DFT results

* AlNi5 (No. 65): DFT (PBEsol) formation energy -0.3 eV/atom
* FeMgSc2 (No. 123), under biaxial strain of -1% in the (001) plane: TM calculated band-gap energy 0.0 eV